ErHg2In (Fm-3m)
functional: LDA
enthalpy of formation: -0.5 eV per atom

TaTe$_5$ (Cmcm, #63)
functional: vdW-DF-cx
magnetization M: 0.0 μB/atom

Cs$_2$Te$_2$S (Pnma, #62)
functional: r2SCAN+rVV10
average volume per atom: 39 Å³/atom

MoBa$_2$O$_5$ (P2$_1$2$_1$2$_1$, #19)
functional: r2SCAN+U
magnetization M: 0.0 μB/atom

rutile-type copper(II) fluoride (P4$_2$/mnm, #136), (110) face
functional: r2SCAN
ionization potential: 7.3 eV

ScLuBr$_4$Cl$_2$ (C2/m, #12), (100) face
functional: r2SCAN+rVV10
surface energy γ: 0.1 J m⁻²

Ni$_2$Ag$_3$NaO$_6$ (R$\bar{3}$c, #167), temperature: 300
functional: r2SCAN
κ$_L$ along the highest-κ direction at room temperature (r2SCAN, BTE): 15.37 W/mK
r2SCAN-BTE orientationally averaged lattice thermal conductivity at room temperature in the isotopically pure limit: 15.01 W/mK
r2SCAN BTE 4ph share of heat-carrying phonon scattering at room temperature: 19.2 %
mean free path above which phonons carry half of the heat at room temperature (Boltzmann transport, r²SCAN): 30.0 nm
lattice thermal conductivity along the a axis at room temperature from the Boltzmann transport equation with r2SCAN: 14.34 W/mK
κ$_{lat}$,b (300 K, BTE, r2SCAN): 14.34 W/mK

Tb$_4$As$_3$ (I$\bar{4}$3d, #220)
functional: linear response in r2SCAN
electron-phonon mass enhancement parameter λ: 0.81

WScB$_4$ (Cmmm, #65)
functional: r2SCAN
average volume per atom: 10 Å³/atom

kusachiite (copper bismuth oxide)
functional: r2SCAN+U
density: 8.57 g/cm³
E$_{compound}$ − E$_{competing}$ phases: -29 meV/atom
measured: density 8.64 g/cm³ (kusachiite, X-ray density)

InGeSiP (Pmm2, #25)
functional: r2SCAN+rVV10
density: 4.42 g/cm³
E$_{compound}$ − E$_{competing}$ phases: 37 meV/atom
cohesive energy of the solid: 3.91 eV per atom

OF (oxygen monofluoride) (C2/c, #15)
functional: HSE06
calculated smallest direct gap: 4.46 eV